DFT results

[harmonic transition-state theory on optB88-vdW//rev-vdW-DF2] reaction Ta((CH3)3CN)* → Ta(CH3C(CH2)(CH3)N)* + H* on N-terminated ε-TaN(10-11) (remark: the same calculation in rev-vdW-DF2 missed its lab check on barriers): log10(kf/s⁻¹) at 200 °C = 9.3, log10(kf/s⁻¹) at 300 °C = 9.9, log10(kf/s⁻¹) at 400 °C = 10.3, log10 of the reverse reaction rate per site in s⁻¹ at unit coverages and 300 °C = 1.6
[RPBE ΔSCF on r2SCAN+rVV10 geometries] bare (110) face of RuAl, O atom (bonded to S, and to Ru of the surface) of intact adsorbed SOCl2, coverage 1.00 per nm² (remark: not checked against measurements; partly dissociated, with a bond stretched by over 18%; at best metastable, as a reacted form is lower): BE(O 1s) + Φ(adsorbate-free surface) − BE(O 1s, O bonded to S in SOCl2 gas) = -3.57 eV
[transition-state theory on ωB97M(2)//PBE0-D3(BJ)] the gas-phase reaction GaCl2(OMe) → GaHCl2 + HCHO (remark: not checked against measurements): lg(k∞/s⁻¹) at T = 200 °C = -5.7, lg(k∞/s⁻¹) at T = 300 °C = -2.5, lg(k∞/s⁻¹) at T = 400 °C = -0.2
[B2GP-PLYP-D3(BJ)//ωB97X-D3(BJ)] gas-phase dissociative ionization e⁻ + ZnMe(CH2Ph) → ZnMe⁺ + CH2Ph + 2 e⁻ (remark: not checked against measurements; spin-contaminated): 0 K thermochemical threshold energy = 9.97 eV
[r2SCAN with HSE06 band edges + a polaron self-interaction correction] HfZrO4 in P21, Na on Zr's site, an ordered alloy (remark: a charge may not be stable): E_ZPL (electron capture, initial charge -2) = 4.31 eV, E_rel (e⁻ capture at q = -2) = 1.26 eV, mean energy of the phonons coupled to electron capture by a center of charge -2 = 55 meV, lower-bound estimate of the Huang–Rhys parameter S for electron trapping in charge state -2 = 23.0, classical ΔEb for nonradiative electron capture at charge -2 = 1.83 eV, PL FWHM (300 K, electron capture, initial charge -2) = 0.70 eV
[B2GP-PLYP-D3(BJ)//ωB97X-D3(BJ)] gas-phase dissociative ionization e⁻ + Rh(acac)(C2H4)2 → Rh(C2H4)2 + acac⁺ (rearranged) + 2 e⁻, acac: acetylacetonato (remark: not checked against measurements): 0 K thermochemical threshold energy = 12.28 eV
[r2SCAN+rVV10 on rescaled rev-vdW-DF2 geometries] Ru in place of one Ni atom 3.3 Å below the Ni/Si-terminated NiSi(010) surface, axes b < a < c (remark: the same calculation in rev-vdW-DF2 missed its lab check on pure metals): substitution energy ΔE_sub (Ru source: solid Ru, Ni sink: bulk ferromagnetic Ni) = 0.04 eV, energy change on moving the impurity to this site from an equivalent site 5.0 Å below the surface = -0.02 eV
[rev-vdW-DF2] PH2* dissociation to PH* + H* on the RhAl(110) surface exposing both Al and Rh: P-H separation at the saddle point for the dissociating bond = 1.96 Å, modulus of the imaginary harmonic frequency of the transition structure on a rigid slab = 412 cm-1, transition-state net Bader charge of the adsorbate = -0.34 e, ZPE difference between transition state and initial state = -0.12 eV
[r2SCAN ΔSCF on r2SCAN+rVV10 geometries] bare (100) face of TiN, surface Ti atom (bonded to 5 N, and to O of the adsorbate; 0.1 Å below the adsorbate-free surface's top heavy atom) beside intact adsorbed EtOH, coverage 0.86 per nm² (remark: its lab check passed, but had no case like this): Ti 2p3/2 chemical shift referenced to the substrate's own Ti 2p3/2 line = 0.16 eV, initial-state contribution to the substrate-referenced titanium 2p3/2 binding-energy shift = 0.26 eV, final-state (screening) contribution to the Ti 2p3/2 binding energy shift from the substrate line = -0.10 eV
[LAK on r2SCAN geometries] amorphous In-Ga oxide (In:Ga = 3:1), In atom (bonded to 6 O at 2.16 to 2.29 Å), defect-free, quenched sample 3 (remark: such values missed their lab check, which had only other elements; a learned potential made the glass): quadrupole coupling constant C_Q of ¹¹⁵In = 206 MHz
[rev-vdW-DF2] dissociation of adsorbed CH3CH2I into adsorbed CH2CH2I and H on Ir(111) (remark: further bonds break past the saddle): C-H separation at the saddle point for the dissociating bond = 1.19 Å, modulus of the imaginary harmonic frequency of the transition structure on a rigid slab = 78 cm-1, transition-state net Bader charge of the adsorbate = 0.25 e, ZPE difference between transition state and initial state = -0.10 eV
[r2SCAN-D4//ωB97X-D3(BJ)] gas-phase dissociation Ru(CO)3(CNMe) → Ru(CO)3 + CNMe, CNMe: methyl isocyanide (remark: not checked against measurements): BDE at 0 K = 2.14 eV
[LDA] monoclinic (P21/c) Hf0.5Zr0.5O2 with Zn on 6.25% of the cation sites and compensating vacancies on 3.12% of the O sites, stress-free, one quasi-random Hf15Zr15Zn2O62 cell (remark: not checked against measurements): pseudocubic short-axis length = 5.076 Å, length of the middle pseudocubic axis = 5.141 Å, largest of the three pseudocubic cell lengths = 5.229 Å
[transition-state theory on r2SCAN+rVV10] hydrogenated amorphous silicon carbide (SiC:H) with 42% H (modelled as Si40C44H60), reaction Si-CH3 + HF → Si-F + CH4 of one molecule with one Si-CH3 bond, at one 1.89 Å bond picked for a low product, with the attacked Si bonded to 4 C, and the leaving C to 3 H and 1 Si at angles of 104°, 109° and 122° to the bond (remark: not checked against measurements; the glass is a bond-switching model; may be several orders of magnitude too high; no tunnelling or back reaction): common logarithm of the rate constant in s⁻¹ at T = 25 °C, given a molecule neighboring the bond = -18.4, log10 of the number of reactions per bond per second at 25 °C when equilibrated with the gas at 1 bar = -18.5
[r2SCAN on r2SCAN+rVV10 geometries] amorphous SiO2 surface with Si-CH3 species at an areal density of 4.1 nm⁻², surface O atom (bonded to Si, and to In of the adsorbate; 2.3 Å below the adsorbate-free surface's top heavy atom) beside reacted InMe3 (split into C2H6In (on O) and CH3 (on Si)), coverage 0.69 per nm² (remark: one small patch, and a learned potential made the glass; other products may be lower): Bader effective charge of oxygen in the ground state = -1.48 e, final-state Bader charge of O, including the core-hole charge = -0.85 e
[ωB97M-V//ωB97X-D3(BJ)] gaseous SiH2Et2, name: diethylsilane: C(2p) character of the hole left by vertical ionisation = 62 %, H(1s) character of the hole left by vertical ionisation = 18 %, Si(3p) character of the hole left by vertical ionisation = 16 %, rms radius of the hole orbital for vertical ionization = 2.0 Å